Simulation summary

According to r²SCAN+rVV10, chlorine-modified α-Al₂O₃(0001) (2.9 O/nm² of the bare surface replaced, each by 2 Cl) (in-plane supercell area: 1.37 nm2) has a shift of the vacuum level from the unmodified surface, relative to the potential deep in the slab of 2.65 eV. According to RPBE//r²SCAN+rVV10, a rearranged form of fluorinated β-Ga2O3(010), with terminal F and bridging F, after replacing 2.2 O per nm² by 2 F each (in-plane supercell area: 1.37 nm2) (remark: a rebuilt layer, which a real surface needn't reach) has a shift of the vacuum level from the unmodified surface, relative to the potential deep in the slab of 0.23 eV. At the HSE06//r²SCAN+rVV10 level, initially bare amorphous HfO2, after replacing 5.0 O per nm² by 2 Br each (1.20 nm² cell) (remark: a rebuilt layer, which a real surface needn't reach; one patch of a glass that a learned potential made) shows a shift of the vacuum level from the unmodified surface, relative to the potential deep in the slab of 1.14 eV. According to HSE06//r²SCAN+rVV10, diamond(100)(2×1) + 11.9 F/nm², adsorbed on the bare symmetric-dimer surface (in-plane supercell area: 1.01 nm2) (remark: r2SCAN+rVV10 missed its lab check on level shifts; r2SCAN+rVV10's magnetism here may be an artefact) has a shift of the vacuum level from the unmodified surface, relative to the potential deep in the slab of 1.43 eV. According to HSE06//r²SCAN+rVV10, hydroxylated rutile SnO2(110), with 4.7 terminal OH and 4.7 bridging OH per nm², after replacing 9.3 OH per nm² by F (in-plane supercell area: 1.29 nm2) (remark: sensitive to the slab's thickness) has a shift of the vacuum level from the unmodified surface, relative to the potential deep in the slab of 2.62 eV. At the HSE06//r²SCAN+rVV10 level, AlN(10-10), with one NH2 on each top Al and one H on each top N, after replacing 4.3 NH2 per nm² by F (in-plane supercell area: 0.93 nm2) shows a shift of the vacuum level from the unmodified surface, relative to the potential deep in the slab of 1.45 eV. According to RPBE//r²SCAN+rVV10, β-Si₃N₄(0001) with 6.0 NH₂ and 6.0 NH per nm², after adsorbing 4.0 HCl per nm² (in-plane supercell area: 1.50 nm2) has a shift of the vacuum level from the unmodified surface, relative to the potential deep in the slab of 1.92 eV. According to rev-vdW-DF2//r²SCAN+rVV10, a rearranged surface-fluorinated rutile TiO₂(110) slab (terminal F_t and bridging F_br) with HF adsorbed at an areal density of 3.5 nm⁻² (in-plane supercell area: 1.15 nm2) (remark: a rebuilt layer, which a real surface needn't reach; sensitive to the slab's thickness) has a shift of the vacuum level from the unmodified surface, relative to the potential deep in the slab of -0.48 eV.